According to LDA, Pt5P2 (space group C2/c) has a density of states within about 0.4 eV of the Fermi level of 0.436 states/eV per atom.
According to AM05, a Hf_Ru center in Al₂Ru (space group I4/mmm) (1 in every 9 substituted) has a net spin moment of the cell of 0.001 μB and a largest spin moment on one atom of 0.000 μB.
At the HSE06 level, Cu₂Pt₃ (space group P4/m) shows a calculated band gap of 0.0 eV.
According to r2SCAN+rVV10, a P_O center in B8 baria (1 in every 24 substituted) has a net spin moment of the cell of 1 μB and a largest spin moment on one atom of 0.621 μB.
At the HSE06 level, Mn substituting for Ni in ScNi6Si6 (space group P-31m) (1 in 18) shows a substitution energy of 2.2 eV.
According to PBEsol, Pd substituting for Ag (14-fold site) in SrAg6Sn2 (space group P4/mmm) (1 in 24) has a substitution energy of -0.4 eV.
According to r2SCAN, the (100) facet of VFr₂OF₅ (space group I4mm) (film 12.7 angstroms in thickness) has a surface energy of 0.1 J/m².
According to HSE12, the (100) facet of VCsSSe₂ (space group P-1) (film 10.9 angstroms in thickness) has a calculated band gap of 1.2 eV.
At the HSE06 level, ZrHfN₂O (space group I4mm) shows an energy of mixing from Hf2N2O and Zr2N2O in the I4/mmm structure of 0.566 meV/atom.
According to r2SCAN, a Li_Co center in Co₃Si (space group P6₃/mmc) (1 in every 18 substituted) has a density of states within about 0.4 eV of the Fermi level of 1.081 states/eV per atom.
At the BEEF-vdW level, a (010) thin film of Zn₂AuCa (thickness ≈ 10 Å, indices referred to the ordered cell) shows a density of states within about 0.2 eV of the Fermi level of 0.575 states/eV per atom.
At the HSEsol level, the (010) surface of TiAlV2C4 (space group C2/m) (4.4 Å film) shows a calculated band gap of 0.0 eV.
According to r2SCAN, ordered Ta₀.₅Nb₀.₅V₅ (space group C2/m) has a density of states within about 0.4 eV of the Fermi level of 1.542 states/eV per atom, a highest zone-centre vibration of the computed cell of 263.8 cm⁻¹ and an energy of mixing from NbV5 and TaV5 in the Cmmm structure of 1.185 meV/atom.
At the PBEsol+SOC level, the (100) facet of neptunium diarsenide (space group P4/nmm) (film 5.9 angstroms in thickness) shows a surface energy of 1.5 J/m².
At the HSE06 level, a (010) film of BeZnS2 (about 12 Å thick ({10-10} on the underlying hexagonal axes), with Te for the outermost S) shows an ionization potential of 4.8 eV.
At the MS1 level, Cr3Fe (space group R-3m) (remark: doubtful: it includes the strain energy of another functional's geometry) shows an energy of formation of 0.2 eV per atom.
At the LDA level, a neutral S vacancy (site 3 of 3) in Ba6PtS5 (space group C2/m) (36-atom cell, from the pure elements) (remark: doubtful: it includes the strain energy of another functional's geometry) shows a defect formation energy of 5.3 eV.
At the HSE06 level, Se substituting for Br in a sheet of CaOBr (1 in 8) (remark: doubtful) shows an ionization potential of 7.4 eV.
According to r2SCAN, Ag substituting for In in AuIn2 (space group Fm-3m) (6.25% Ag) has a density of states within about 0.4 eV of the Fermi level of 0.325 states/eV per atom.
According to r2SCAN, Zn₂Rh₂Sr (space group I4/mmm) has a density of states within about 0.2 eV of the Fermi level of 0.397 states/eV per atom.
At the LDA level, the (001) facet of Ni₄Nb (space group Imma) (film 6.1 angstroms in thickness) shows a calculated band gap of 0.0 eV.
According to optB88-vdW, anticotunnite dilithium oxide has a calculated widest gap near the Fermi level of 5.430 eV and a calculated gap between filled and empty levels of 5.430 eV. Measurements on Li2O (Fm-3m) find a band gap of 8.0 eV (single crystal).
According to HSE06, a Sn_Nb center (site 2 of 2) in Nb₂WTi₂C₅ (space group R3m) (1 in every 8 substituted) has a substitution energy of 6.1 eV.
According to r2SCAN, the (010) facet of Cu₄Pt₇ (space group P-1) (film 13.8 angstroms in thickness) has a surface energy of 2.0 J/m².